{"formula": "lead tin titanium oxide (Pb3SnTi2O9)", "sg": "Pmm2", "xc": "PET-OMat-S (machine-learned potential)", "average volume per atom [Å³/atom]": 14.6}